Simulation summary

When Cu2Ge3O8(110) (space group C2/m) (9.7 Å film) is calculated with DFT-r2SCAN (remark: not the ground state), the EA is 5.85 eV.
When AlNdGe2 (space group P-3m1) is calculated with DFT-r2SCAN, the calculated bandgap energy is 0.00 eV.
When the point defect Ag_Rh (site 2 of 3) in NiRh4Sr2Sb3 (space group C222) (1 in 12) is calculated with HISS, the electronic density of states near the Fermi level (within about 0.4 eV) is 0.437 states/eV per atom, the spin polarization near the Fermi level is 6.42 %, the total magnetic moment per cell is 5.453 μB and the largest single-site spin moment (m_max) is 1.003 μB.
When CdZnZr4Mg4 (space group Cmmm) is calculated with MACE-MPA-0 (machine-learned potential), the formation enthalpy is -0.05 eV/atom.
We ran HISS on Pb2CdSnTe4 (space group R3m) and found that its calculated bandgap energy is 0.60 eV.
We ran r2SCAN+rVV10 on a freestanding sheet of SnGeBi4Te8 (space group P2/m) (2 layers) and found that its ionization potential (IP) is 5.07 eV.
We ran DFT-PBEsol on the neutral point defect V_Si (site 1 of 12) in SnSi6 (space group Cm) (42-atom cell) (remark: doubtful: a label or description may not fit the structure that was computed) and found that its avg. 1NN radial relaxation around the defect (+ outward, − inward) is -0.573 Å and its maximum atomic displacement in the host lattice is 2.027 Å.
When NbTa3S8 (space group Immm) is calculated with DFT-r2SCAN, the ρ is 6.104 g cm⁻³, the mean nearest-neighbour (NN) spacing is 2.416 Å, the lattice parameter a is 6.718 Å, the lattice constant b is 8.493 Å, the unit-cell parameter c is 8.507 Å and the average bond length from Nb to its 6 closest atoms is 2.460 Å.
When Ti2As(001) (space group I4/mmm) (7.0 Å film) is calculated with optB88-vdW (remark: doubtful: it includes the strain energy of another functional's geometry), the E_surf is 1.72 J/m2.
When the point defect Br_I in a sheet of NbO2I (25% Br) is calculated with HSEsol (remark: doubtful), the ionization potential (IP) is 6.59 eV.
We ran PET-OMAD-S (machine-learned potential) on the neutral point defect Sn_Pd in Sn4Ni2Pd (space group R-3m) (28-atom cell, from the pure elements) and found that its defect formation energy is 1.30 eV.
We ran DFT-PBEsol on the neutral point defect V_O in TiScO (space group P4/nmm) (24-atom cell) and found that its electronic density of states near the Fermi level (within about 0.4 eV) is 0.808 states/eV per atom.
When Pt2Sc2Se7 (space group Fd-3m) is calculated with DFT-PBEsol, the formation enthalpy is -0.88 eV/atom.
We ran TASK on the (001) surface of CV2 (space group Pbcn) (7.5 Å film) and found that its vacuum work function is 2.61 eV.
We ran BEEF-vdW on the (110) surface of GeTe2 (space group I-42d) (10.3 Å film) (remark: doubtful: it includes the strain energy of another functional's geometry) and found that its E_surf is 0.35 J/m2.
When L10 CuAu(101) (space group P4/mmm) (19.9 Å film) is calculated with r2SCAN+SOC (remark: doubtful: it includes the strain energy of another functional's geometry), the E_surf is 1.12 J/m2.
We ran DFT-r2SCAN on YLi3As2 (space group P-3m1) and found that its formation enthalpy is -1.17 eV/atom.
We ran MACE-MPA-0 (machine-learned potential) on the neutral point defect Ni_Cu (site 3 of 3) in Cu4Ni3Co (space group Cmm2) (32-atom cell, from the pure elements) and found that its defect formation energy is -0.10 eV.
We ran LDA (VWN) on a (110)-cut slab of CuWTa2 (about 9 Å thick) and found that its electronic density of states near the Fermi level (within about 0.2 eV) is 0.827 states/eV per atom.
When the neutral point defect H_i in SnAuZr4C2 (space group P-6m2) (32-atom cell) is calculated with DFT-HSE06, the electronic density of states near the Fermi level (within about 0.4 eV) is 0.428 states/eV per atom.
When Co2ZrAs2(100) (space group P4/nmm) (7.9 Å film) is calculated with DFT-r2SCAN, the electronic density of states near the Fermi level (within about 0.2 eV) is 0.519 states/eV per atom, the spin polarization near the Fermi level is -24.78 % and the largest single-site spin moment (m_max) is 1.169 μB.
When the point defect Mn_Ta in CoRuTaTi (space group Pmmm) (1 in 8) is calculated with r2SCAN+rVV10, the electronic density of states near the Fermi level (within about 0.4 eV) is 0.479 states/eV per atom, the spin polarization near the Fermi level is 48.84 %, the total magnetic moment per cell is 16.38 μB and the largest single-site spin moment (m_max) is 3.845 μB.
When Pd4ZrCa3(110) (space group P4/mmm) (4.8 Å film) is calculated with DFT-HSE06, the electronic density of states near the Fermi level (within about 0.2 eV) is 0.436 states/eV per atom.
When the (001) surface of NpSb (space group Fm-3m) (12.2 Å film) is calculated with DFT-r2SCAN, the electronic density of states near the Fermi level (within about 0.2 eV) is 1.227 states/eV per atom, the spin polarization near the Fermi level is 98.02 % and the largest single-site spin moment (m_max) is 3.821 μB.
When CuFeHf2(110) (space group P4/mmm) (4.4 Å film) is calculated with HSE12 (remark: doubtful), the vacuum work function is 3.78 eV.
When the neutral point defect V_Rb in rubidium carbodiimide (Rb2CN2) (space group C2/m) (35-atom cell, from the pure elements) is calculated with DFT-r2SCAN, the defect formation energy is 2.70 eV.
When RuW2Ta3(110) (space group P4/mmm) (6.8 Å film) is calculated with r2SCAN+SOC (remark: doubtful: it includes the strain energy of another functional's geometry), the E_surf is 3.17 J/m2.
When the neutral point defect V_Rh (8-fold site) in NiRh3Mg4 (space group R-3m) (32-atom cell) is calculated with AM05, the electronic density of states near the Fermi level (within about 0.4 eV) is 0.680 states/eV per atom.
When CuRuSr2O6 (space group I4/m) is calculated with MACE-MPA-0 (machine-learned potential) (remark: without LO-TO splitting), the highest Γ-point phonon frequency is 591 cm-1.
When the neutral point defect H_i in TiZr3N4 (space group Cmmm) (32-atom cell) is calculated with DFT-HSE06, the electronic density of states near the Fermi level (within about 0.4 eV) is 0.293 states/eV per atom.
We ran DFT-HSE06 on HgGeSe(110) (space group Pmn2_1) (16.6 Å film) and found that its EA is 4.43 eV.
We ran N12-SX on Hg2CdS2Se(010) (space group Cmc2_1) (3.6 Å film) and found that its calculated bandgap energy is 2.03 eV.